Simulation summary

formula, symmetry, case, functional, remark, result
WSi2, I4/mmm, Cu migration by the interstitial mechanism, RPBE on r2SCAN geometries, not checked against measurements; may not be converged with the cell's size, "formation energy of the highest transition state for Cu migration, referenced to bulk Cu 6.41 eV"
β-silicon nitride, P63/m, "Y on the Si site, net magnetization 1 μB (q = -2), 0 μB (q = -3), metastable geometry for q = -2", r2SCAN, "one charge is never the lowest (negative U); such barriers missed their lab check, and real ones can be far lower", "classical electron trapping barrier from configuration-coordinate potential energy curves, defect charge -2 before capture 0.28 eV; nonradiative electron capture barrier in the Marcus approximation, charge state -2 before capture 0.20 eV; Marcus activation energy for hole capture by the defect in charge state -3 1.02 eV"
OOH* → O2* + H* on W(110), -, -, harmonic transition-state theory on r2SCAN+rVV10//rev-vdW-DF2, "the same calculation in rev-vdW-DF2 missed its lab check on barriers; only an estimate, as no saddle converged", log10 of the forward rate constant in s⁻¹ at 200 °C 11.2; log10 of the forward rate constant in s⁻¹ at 300 °C 11.5; log10 of the forward rate constant in s⁻¹ at 400 °C 11.7
Σ19 (532)[-111] symmetric tilt grain boundary in bcc Mo, -, -, LAK + Landauer transport, the same calculation in r2SCAN missed its lab check, "area-specific resistance 0.794 fΩ m²; ⟨R⟩, average electron reflection probability 47.7 %; G/A (Landauer) 0.6007 ×10¹⁵ S/m²"
Cu (copper), Fm-3m, "self-supporting film (orientation (111), thickness 3.1 nm), 15 atomic layers thick, top surface covered by an ordered fluorine overlayer at 9 atoms nm⁻², T = 300 K, current ∥ [10-1]", PBEsol on rescaled r2SCAN geometries, not checked against measurements, ballistic conductance normalised to width 36.2 G₀/nm; Sharvin conductance per unit area 0.908 ×10¹⁵ S/m²; ballistic G/A as a fraction of the bulk value 0.768; electrical conductivity normalized to the bulk value for the same constant relaxation time 0.619; fraction of the adsorbate-free film's ballistic conductance along the same lattice direction 0.773
"β-Ga2O3 film (C2/m phase, (100) orientation, free-standing, 6 cation layers)", -, "Miller indices referred to a 12.2 × 3.0 × 5.8 Å cell, 2×1 surface cell, 1 NH3 adsorbed per 35 Å² cell on each surface", r2SCAN+rVV10, not checked against measurements; sensitive to the arrangement of H; the k-mesh can miss a band edge, mean ionization potential (IP) of the top and bottom surfaces 4.70 eV; average electron affinity (EA) of the top and bottom surfaces 1.77 eV; calculated E_gap (counting any surface states) 2.92 eV
a-InGaZnO (In:Ga:Zn = 3:1:1), -, "O atom (of a hydroxyl; neighbours In at 2.28 Å (which has 6 O), In at 2.30 Å (6 O), In at 2.31 Å (6 O); H at 0.977 Å; 0.98 Å from the defect) at interstitial H (charge +1; as a hydroxyl; nearest metals In at 2.6 Å, Zn at 2.7 Å, In at 2.7 Å, Ga at 2.7 Å and In at 2.8 Å)", r2SCAN, such values missed their lab check; a learned potential made the glass, ¹⁷O C_Q -6.28 MHz; η (EFG) 0.22
low-density amorphous InGaZnO4 (5.53 g/cm³), -, "O atom (neighbours Ga at 1.82 Å (which has 4 O), Zn at 1.95 Å (4 O), Ga at 1.96 Å (3 O); 3.04 Å from the defect) at an O vacancy (charge 0; the missing O was bonded to 1 In and 2 Ga; nearest metals Ga at 1.5 Å, In at 1.7 Å, Ga at 2.5 Å, Zn at 3.3 Å and In at 3.4 Å)", r2SCAN, such values missed their lab check; a learned potential made the glass, ¹⁷O C_Q 4.76 MHz; η (EFG) 0.50
aqueous equilibrium [Ce(HO2)(H2O)7]³⁺ ⇌ [Ce(O2)(H2O)6]²⁺ + H2O + H⁺, -, "ligand, in any protonation state: peroxide", ωB97M-V/C-PCM//B3LYP-D4 with no outer waters and a literature proton hydration energy, the same calculation in ωB97M-V/SMD missed its lab check; a structure keeps a stray imaginary mode, acid ionization constant (pK_a) at 25 °C -12.3
monoclinic hafnia, P21/c, "pair made of an interstitial H atom and La on the Hf site, net magnetization 1 μB (q = -1), 0 μB (q = -2), metastable geometry for q = -1", HISS, one charge is never the lowest (negative U); such values missed their lab check, emission bandwidth at 0 K for electron capture by a center of charge -1 0.58 eV
gas-phase reaction e + WF5(SH) → WF4(SH) + F⁺ + 2e, -, -, r2SCAN-D4//ωB97X-D3(BJ), not checked against measurements, thermodynamic threshold energy at 0 K 22.04 eV
one Ca atom dissolved in the fluorosilicate dielectric (SiOF) with 7% F, -, E_F at midgap, DD-PBE0 on r2SCAN geometries, not checked against measurements; the glass is a bond-switching model, charge state with the lowest formation energy 2 e
the transition state of the gas-phase reaction Ru(C2H5)Cp(CO)2 + HOSiH2OSiH2OH → Ru(OSiH2OSiH2OH)Cp(CO)2 + C2H6, -, "singlet path, step 2 of 2; second reactant: a molecular model of a pair of neighbouring silanols; surface modeled: silica", ωB97X-D3(BJ), -, d(H–C) for the bond formed by the reaction 1.12 Å; Mayer bond order of the H–C bond formed in the reaction 0.82
SiICH2CHCH2* → CH2CHCH2* + SiI* reaction on nickel-terminated δ-Ni2Si(100) (axes b < a < c), -, -, harmonic transition-state theory on r2SCAN+rVV10//rev-vdW-DF2, the same calculation in rev-vdW-DF2 missed its lab check on barriers; the saddle has no imaginary mode on a rigid slab; an earlier saddle may be higher, log10 of the forward rate constant in s⁻¹ at 200 °C 4.2; log10 of the forward rate constant in s⁻¹ at 300 °C 5.8; log10 of the forward rate constant in s⁻¹ at 400 °C 6.9
alpha-quartz SiO2, P3221, "B on Si's site next to N on O's site, charge +1, C1 symmetry, local vibrational mode: the highest of 3", HSE06 at r2SCAN's lattice, "its lab check passed, but had no case like this", harmonic vibrational frequency 1535 cm-1
bare Ru(0001), -, "reaction [C6H17NSi2]H* + Ru(EtCp)2 → [C6H17NSi2]Ru(EtCp)* + EtCpH (Ru(EtCp)2 = bis(ethylcyclopentadienyl)ruthenium) at a full inhibitor layer of hexamethyldisilazane (bound by SiMe3(NHSiMe3) → Si2C6H18N* + ½ H2; 1.9 per nm²), 1.57 nm² cell", r2SCAN+rVV10, -, "d_TS(H–C), reacting atoms 1.33 Å; d_TS(Ru–N), reacting atoms 2.18 Å; d_TS(N–H), reacting atoms 1.43 Å; transition-state Ru···C separation, minimum of 5 reacting pairs 2.15 Å; longest of the 5 reacting Ru–C distances at the transition state 3.08 Å"
the aqueous equilibrium [SiO(OH)3]⁻ + C3H4O4 ⇌ [Si(C3H2O4)(OH)3]⁻ + H2O, -, "ligand, in any protonation state: malonate", ωB97M-V/SMD//B3LYP-D4 with no outer waters, "not checked against measurements, and ωB97M-V/SMD's mean absolute error on binding constants is 8.1 log units", common logarithm of the reaction equilibrium constant at 25 °C 6.1; Δ_rG° at 25 °C -34.9 kJ/mol
reaction MoH* + H* → Mo* + H2* on Mo/N-terminated β-Mo2N(001), -, -, RPBE//rev-vdW-DF2, "only an estimate, as no saddle converged", activation energy E_a (reference: reactants adsorbed separately) 0.98 eV
an isolated pair of neutral N and V atoms, -, "lowest electronic state found, relative to the separate atoms", scalar-relativistic r2SCAN, not checked against measurements, potential energy of interaction with the atoms 0.35 Å apart 981.4 eV; potential energy of interaction with the atoms 0.4 Å apart 710.0 eV; potential energy of interaction with the atoms 0.45 Å apart 524.5 eV; potential energy of interaction with the atoms 0.5 Å apart 386.9 eV; potential energy of interaction with the atoms 0.6 Å apart 207.9 eV
reaction CH3COOH + Hf(OH)3(OHf(OH)3) → Hf(OH)3(OC(O)(CH3)) + Hf(OH)4 in aqueous solution, -, "in pure water, 1 M undissociated molecules, continuum solvation only", ωB97M-V/C-PCM//B3LYP-D4, checked against only a few measurements, Gibbs free energy of reaction at 25 °C 8.2 kJ/mol
gaseous ZnCl(dmp), -, name: chloro(3-dimethylaminopropyl)zinc, ωB97M-V//ωB97X-D3(BJ), not checked against measurements; the ion is at best metastable, vertical detachment energy of the anion 0.83 eV
BAs (boron arsenide), F-43m, fully relaxed (111)[11-2] shear deformation, PBEsol, -, true shear stress at a shear strain of 1.4% 1.59 GPa; true shear stress at a shear strain of 3.5% 3.86 GPa; true shear stress at a shear strain of 7% 7.33 GPa; true shear stress at a shear strain of 10.5% 10.3 GPa; true shear stress at a shear strain of 14% 12.5 GPa; true shear stress at a shear strain of 17.5% 14.2 GPa
C (carbon), Fd-3m, "compressed along the [110] axis, cell otherwise free to relax", r2SCAN, -, shortest interatomic distance d(C–C) at the highest stress for pairs that were neighbours before straining 1.39 Å; d_max(C–C) at peak stress over the neighbour pairs of the undeformed lattice 1.53 Å
Si2N2O (amorphous), -, "reaction Si-N + H2 → Si-H + H-N of one molecule with one Si-N bond, at one 1.88 Å bond selected for low transition-state and product energies, attacked Si coordinated by 4 N, leaving N by 3 Si, Si–N–Si angles of 89° and 156° to the breaking bond", r2SCAN on r2SCAN+rVV10 geometries, not checked against measurements; a learned potential made the glass, energy of the molecular precursor state relative to the gas-phase molecule plus the empty glass 0.64 eV